Computed values

We ran transition-state theory on rev-vdW-DF2//r2SCAN+rVV10 on the reaction Ru(dmbd)(CO)2* + H2 → RuH(CO)2(dmbd·H)* on amorphous Si3N4 with 4.3 NH2 and 4.3 NH per nm², carrying the product of Ru(dmbd)(CO)3 → Ru(dmbd)(CO)2* + CO (cell footprint 1.16 nm², gas pressure set to 10 Pa) (remark: not checked against measurements; a higher saddle may lie on the way; its edge-sharing tetrahedra may be unusually reactive; one patch of a glass that a learned potential made; the product can fall back, so it assumes a further step that takes 1 s; the slab has a lower form) and found that its log10 of the net turnover frequency in s⁻¹ at 150 °C, neglecting competing reactions is -15.1, its log10 of the net turnover frequency in s⁻¹ at 250 °C, neglecting competing reactions is -14.2, its log10 of the net turnover frequency in s⁻¹ at 350 °C, neglecting competing reactions is -13.7 and its log10 of the net turnover frequency in s⁻¹ at 450 °C, neglecting competing reactions is -13.3.

When mixed H/F-terminated Si(110), made from the one-H-per-top-Si-atom surface by replacing 4.8 H per nm² with F (simulation cell with a 1.25 nm² cross-section parallel to the surface) is calculated with HSE06//r2SCAN+rVV10 (remark: r2SCAN+rVV10 missed its lab check on level shifts), the valence-band maximum (VBM) of the upper half-slab on the absolute vacuum scale is -5.92 eV and the lowest unoccupied eigenvalue of the upper half of the slab, aligned to the vacuum level is -4.30 eV.

We ran optB88-vdW//r2SCAN+rVV10 on an inhibitor layer of phenylphosphonic acid (bound by PhPO3H2 → PC6H6O3* + ½ H2) on Mo (110), bare (cell footprint 1.54 nm²) (remark: r2SCAN+rVV10 missed its lab check on layers' densities and losses) and found that its saturation coverage θ_sat (filled until no sites remain or further molecules gain over 2.0 eV less than the first) is 2.0 molecules per nm².

When the first transition state in the aqueous oxidation of the Ge-Ge bond of GeH(GeH3)F-GeH3 (a cluster model of germanium) by H2O2 (3 further explicit waters, etchant at 1 mol/L, multistep oxidation; at this point: Ge-O forms and 2 H transfers) is calculated with ωB97M-V/SMD//B3LYP-D4, the Wiberg bond index (WBI) for the Ge-Ge bond to the departing group is 0.96, the IAO charge on the central Ge atom is 0.58 e, the leaving Ge atom charge (IAO) is 0.24 e and the Wiberg bond index of the forming Ge–O bond is 0.43.